With ωB97M-V/SMD//B3LYP-D4, we obtain for the aqueous reaction of the OH⁻ ion with Ti(OH)3-NHTi(OH)3 (a model cluster for the oxidised surface of titanium nitride) that breaks the Ti–N bond (reactants plus 3 explicit H2O, etchant conc. 1 M, hydrolysis route) (remark: this method missed its lab check; the metal has fewer neighbors than in many solids, so may react far more easily than its film; the metal may hold too few waters; ωB97M-V's barriers on metals are below measured ones; forms with a further bridge, which can be much lower, were left out) a gas-phase electronic part of the Gibbs energy barrier at 25 °C of 16.3 kJ/mol, a continuum solvation part of the Gibbs energy barrier at 25 °C of 24.7 kJ/mol, a zero-point part of the Gibbs energy barrier at 25 °C of -17.4 kJ/mol and an entropic (-TΔS) part of the Gibbs energy barrier at 25 °C of -10.0 kJ/mol.
Calculations on the aqueous cleavage of the Si-N bond of Si(NHSiH3)(OH)2-NHSiH3 (a cluster model of silicon nitride) by F⁻ with NH4⁺ (3 further explicit waters, etchant at 1 mol/L, its parts already together, associative path) with ωB97M-V/SMD//B3LYP-D4 (remark: this method missed its lab check; ωB97M-V's Si-N barriers are far below those from measured etch rates) yield a gas-phase electronic part of the Gibbs energy barrier at 25 °C of -62.9 kJ/mol, a continuum solvation part of the Gibbs energy barrier at 25 °C of 38.7 kJ/mol, a zero-point part of the Gibbs energy barrier at 25 °C of 6.1 kJ/mol, a thermal enthalpy part of the Gibbs energy barrier at 25 °C of -3.2 kJ/mol and an entropic (-TΔS) part of the Gibbs energy barrier at 25 °C of 62.9 kJ/mol.
With ωB97M-V/SMD//B3LYP-D4, we obtain for the HF2⁻-induced splitting of the Si–N bond of the water-solvated silicon nitride cluster Si(NH2)3-NH2 (explicit solvation by 2 further H2O, 1 mol dm⁻³ etchant, by an associative mechanism) (remark: this method missed its lab check; ωB97M-V's Si-N barriers are far below those from measured etch rates) a gas-phase electronic part of the Gibbs energy barrier at 25 °C of 21.9 kJ/mol, a continuum solvation part of the Gibbs energy barrier at 25 °C of -42.2 kJ/mol, a zero-point part of the Gibbs energy barrier at 25 °C of 15.9 kJ/mol, a thermal enthalpy part of the Gibbs energy barrier at 25 °C of 1.2 kJ/mol and an entropic (-TΔS) part of the Gibbs energy barrier at 25 °C of 45.5 kJ/mol.
Calculations on the aqueous cleavage of the Si-H bond of SiH(GeH3)(OH)-H (a cluster model of SiGe) by HF2⁻ (3 further explicit waters, etchant at 1 mol/L, associative path) with ωB97M-V/SMD//B3LYP-D4 (remark: this method missed its lab check) yield a gas-phase electronic part of the Gibbs energy barrier at 25 °C of -55.1 kJ/mol, a continuum solvation part of the Gibbs energy barrier at 25 °C of 51.0 kJ/mol, a zero-point part of the Gibbs energy barrier at 25 °C of 10.7 kJ/mol, a thermal enthalpy part of the Gibbs energy barrier at 25 °C of -1.1 kJ/mol and an entropic (-TΔS) part of the Gibbs energy barrier at 25 °C of 52.2 kJ/mol.